DFT results

Q: What does DFT (r2SCAN) give for La2O11Ti4 (P6_3, no. 173)?
A: The energy above competing phases is 65 meV/atom.

Q: What does r2SCAN+rVV10 give for CaPSY (R3m, no. 160)?
A: The energy above competing phases is 86 meV/atom.